| Formula | Symmetry | System | Method | Remark | Ionisation energy [eV] | observed |
|---|---|---|---|---|---|---|
| Bi1 I1 Te1 | P6$_3$mc | nanosheet, 2L | rVV10 | doubtful | 5.23 | - |
| ordered In$_{0.5}$Al$_{0.5}$N(11-20) | R3m | film thickness 9.9 Å | PBEsol | - | 5.26 | - |
| Bi1 Sb5 Te9 | Cm | nanosheet, 1 monolayer | r2SCAN+D3(BJ) | - | 5.14 | - |
| Ag1 Cu3 O2(0001) | R-3m | film thickness 9.2 Å | PBE | - | 5.36 | - |
| Bi1 Sb1 Sn1 Te4 | - | nanosheet | PBE | - | 5.05 | - |
| O1 Zn1(110) | P4$_2$/mnm | film thickness 9.8 Å | PBEsol | - | 5.92 | O1 Zn1 (P63mc): ionisation energy 7.4 eV |
| CdSe | - | (10-10) film, about 15 Å thick | RPBE | - | 5.56 | - |
| MoSSe | P63mc | sheet, 2 layers | PBE+D3(BJ) | doubtful | 4.46 | - |